Computed values

| Compound | Symmetry | Case | Method | Remark | Hole mass (harmonic mean over directions) [m_e] | measured |
|---|---|---|---|---|---|---|
| CTe<sub>2</sub> | P4<sub>2</sub>/mnm | pressure: 2 GPa | r2SCAN+rVV10 | doubtful | 0.347 | - |
| BaLuLiTe<sub>3</sub> | P2<sub>1</sub>/m | - | WC | doubtful | 0.611 | - |
| NiO | R-3m | +0.75% strain applied along the [1-100] axis | r²SCAN | doubtful | 1.100 | unstrained NiO (rocksalt, Fm-3m): hole mass = 6 m_e |
| Li2CsICl2 | I-42m | - | HSE | doubtful | 3.778 | - |